Calculated properties

anisotropic Eliashberg theory in r2SCAN gives ZnZr3 [Pm-3n] (spin-orbit: if heavy) an anisotropic Eliashberg T_c (r2SCAN, with any spin-orbit correction) of 6.2 K.